{"formula": "Hf2TaC3", "sg": "P-3m1", "xc": "PBE", "mean density of states in a window of roughly ±0.2 eV centred on EF [states/eV per atom]": 0.222}
{"formula": "MoAlGe", "sg": "P3212", "case": "+1.2% biaxial strain in the (0001) plane", "xc": "PBEsol", "mean density of states in a window of roughly ±0.2 eV centred on EF [states/eV per atom]": 0.581, "strain-induced change in total energy [meV atom⁻¹]": 4.709, "average in-plane stress (σxx + σyy)/2 (tensile > 0) [GPa]": 4.238}
{"formula": "MnSnNP", "sg": "P3m1", "case": "-1% uniaxial strain along [1-100]", "xc": "PBE", "mean density of states in a window of roughly ±0.2 eV centred on EF [states/eV per atom]": 0.497, "Fermi-surface average of vF [10⁵ m/s]": 3.207, "spin polarisation near the Fermi level [%]": -21.78, "maximum local spin moment [μ_B]": 2.443}
{"formula": "alpha-titanium", "sg": "P6_3/mmc", "xc": "r2SCAN", "mean density of states in a window of roughly ±0.2 eV centred on EF [states/eV per atom]": 0.867, "Fermi-surface average of vF [10⁵ m/s]": 3.250}
{"formula": "PdSe", "sg": "P63/mmc", "xc": "LAK", "mean density of states in a window of roughly ±0.2 eV centred on EF [states/eV per atom]": 0.512, "Fermi-surface average of vF [10⁵ m/s]": 4.443}
{"formula": "Ni6GeSi2", "sg": "P-62m", "xc": "LDA", "mean density of states in a window of roughly ±0.2 eV centred on EF [states/eV per atom]": 0.358}
{"formula": "TiSeTe", "sg": "P-6m2", "xc": "rVV10", "mean density of states in a window of roughly ±0.2 eV centred on EF [states/eV per atom]": 0.603}
{"formula": "AuIn4", "sg": "Ccce", "case": "+1.5% biaxial strain in the (001) plane", "xc": "PBE", "mean density of states in a window of roughly ±0.2 eV centred on EF [states/eV per atom]": 0.407, "strain-induced change in total energy [meV atom⁻¹]": 2.311, "average in-plane stress (σxx + σyy)/2 (tensile > 0) [GPa]": 0.850}